compound & space group & method & result \\
\hline
MgPt2Ni & Cmmm & hybrid DFT (HSE06) & calculated band-gap energy 0.0 eV \\
trigonal Fe5In & P-3m1 & PET-OMat-S (machine-learned potential) & lowest zone-center optical phonon frequency (negative if imaginary) 132.0 cm⁻¹ \\
tetragonal Co3Fe2Mn & P4/mmm & DFT (PBEsol) & magnetization M 2.3 Bohr magnetons per atom \\
orthorhombic Cu2Mg3NiY6 & Cmmm & DFT (r2SCAN) & a-axis length 4.921 Å; lattice constant b 14.75 Å; cell length c 7.975 Å; density 4.544 g/cc; average distance from each atom to its closest neighbor 3.046 Å; minimum first-shell distance around Ni 2.926 Å \\